Simulation summary

Q: What does r²SCAN+rVV10 give for trimethylamine adsorbed on amorphous SiO2 with 4.1 OH per nm² (1.45 nm² cell) (remark: not checked against measurements; one patch of a glass that a learned potential made; the slab has a lower form)?
A: The molecular adsorption energy (negative if bound) is -1.02 eV.

Task: estimate the optB88-vdW//r²SCAN+rVV10 result for tricarbonyl(trimethylenemethane)ruthenium adsorbed on a full inhibitor layer of butanoic acid (bound by nPrCOOH + NH2* → C4H7O2* + NH3; 4.3 per nm²) on amorphous Si3N4 with 4.3 NH2 and 4.3 NH per nm² (1.16 nm² cell) (remark: not checked against measurements; one patch of a glass that a learned potential made; the slab has a lower form).
Answer: molecular adsorption energy (negative if bound) -0.77 eV

Q: What does rev-vdW-DF2//r²SCAN+rVV10 give for (diisopropylamino)silane adsorbed on a full inhibitor layer of (dimethylamino)trimethylsilane (bound by SiMe3(NMe2) → SiC5H14N* + ½ H2; 2.0 per nm²), less one molecule per cell, on bare W(110) surface (1.48 nm² cell) (remark: not checked against measurements)?
A: The molecular adsorption energy (negative if bound) is -3.14 eV.

Q: What does rev-vdW-DF2//r²SCAN+rVV10 give for bis(cyclopentadienyl)ruthenium adsorbed on a full inhibitor layer of pyridine (bound by pyridine → pyridine*; 2.5 per nm²), less one molecule per cell, on bare Ru(0001) (1.57 nm² cell) (remark: not checked against measurements)?
A: The molecular adsorption energy (negative if bound) is -0.51 eV.

Q: What does ωB97M-V//r²SCAN+rVV10 give for MoO2Cl2 adsorbed on a full inhibitor layer of CF3COOH (bound by CF3COOH + OH* → C2O2F3* + H2O; 3.6 per nm²), less one molecule per cell, on amorphous Al2O3 with 7.2 OH per nm² (1.11 nm² cell) (remark: not checked against measurements; one patch of a glass that a learned potential made; the slab has a lower form)?
A: The molecular adsorption energy (negative if bound) is -1.13 eV.

Q: What does r²SCAN+rVV10 give for Mo(CO)6 adsorbed on a full inhibitor layer of isopropanol (bound by iPrOH → C3H7O* + ½ H2; 3.9 per nm²) on bare Mo(110) surface (1.54 nm² cell) (remark: not checked against measurements)?
A: The molecular adsorption energy (negative if bound) is -0.36 eV.

Q: What does rev-vdW-DF2//r²SCAN+rVV10 give for MoOCl4 adsorbed on TiN(111) with θ(O) = 1 at the next N sites and θ(H) = 1/3 on top of the O (0.93 nm² cell) (remark: not checked against measurements; includes a rearrangement of the surface)?
A: The molecular adsorption energy (negative if bound) is -1.49 eV.

Task: estimate the optB88-vdW//r²SCAN+rVV10 result for dichlorobis(cyclopentadienyl)hafnium adsorbed on a full inhibitor layer of acetic acid (bound by AcOH + OH* → C2H3O2* + H2O; 6.7 per nm²), less one molecule per cell, on amorphous HfO2 with 6.7 OH/nm² (1.19 nm² cell) (remark: not checked against measurements; a better pose may have been missed; one patch of a glass that a learned potential made).
Answer: molecular adsorption energy (negative if bound) -0.97 eV